PET-OMat-S (machine-learned potential) gives EuNi (Cmcm, #63) a lowest optical phonon at the zone centre (negative if imaginary) of 83.80 cm⁻¹.
GGA-PBEsol predicts that ordered In₀.₅Ga₀.₅P₀.₂₅Sb₀.₇₅ (R3̄m, #166) has a lowest optical phonon at the zone centre (negative if imaginary) of 40.66 cm⁻¹.
PET-MAD-S 1.6 (machine-learned potential) gives Sr2MgPd4Sb3 (P-4m2) a lowest optical phonon at the zone centre (negative if imaginary) of 33.79 cm⁻¹.
PET-OMat-S (machine-learned potential) predicts that Mg₂Pt₂Ga₃ (C2/m, #12) has a lowest optical phonon at the zone centre (negative if imaginary) of 67.77 cm⁻¹.
MACE-MPA-0 (machine-learned potential) gives Mn₆SSeTe₄ (P3m1, #156) a lowest optical phonon at the zone centre (negative if imaginary) of 21.68 cm⁻¹.
MACE-MPA-0 (machine-learned potential) predicts that Ba₂PbScTi₂O₉ (P3̄m1, #164) has a lowest optical phonon at the zone centre (negative if imaginary) of -98.16 cm⁻¹.
MACE-MPA-0 (machine-learned potential) predicts that HfTa₇ (P4/mmm, #123) has a lowest optical phonon at the zone centre (negative if imaginary) of 52.82 cm⁻¹.
PET-OMat-S (machine-learned potential) gives TaWCo₆ (Pmm2, #25) a lowest optical phonon at the zone centre (negative if imaginary) of 102.6 cm⁻¹.
GGA-PBEsol gives HfNi4Au (F-43m) a lowest optical phonon at the zone centre (negative if imaginary) of 123.6 cm⁻¹.
GGA-PBEsol predicts that Pd₄InSn₂Sb (I4/mmm, #139) has a lowest optical phonon at the zone centre (negative if imaginary) of -108.5 cm⁻¹.
PET-OMat-S (machine-learned potential) predicts that Tm₃PbB (Pm3̄m, #221) has a lowest optical phonon at the zone centre (negative if imaginary) of 70.27 cm⁻¹.
PET-OMat-S+D3(BJ) (machine-learned potential) predicts that ordered Sr₀.₇₅Ca₀.₂₅S (P4/mmm, #123) has a lowest optical phonon at the zone centre (negative if imaginary) of 62.72 cm⁻¹.